First-principles data

Task: estimate the TASK result for N interstitial near the SiO2/Si3N4 interface (1.2 Å from interface 1 in a-SiO2, bonded to 1 N for q = +3 and to 3 Si for q = -3) (remark: one site in one model; a metastable level in HSE06; includes a wider rearrangement of the stack; the defect moves or rebonds away from this site; not converged with the cell's size; the same calculation in HSE06 missed its lab check).
Answer: (-2/-3) charge transition level above the VBM of amorphous Si3N4 1.15 eV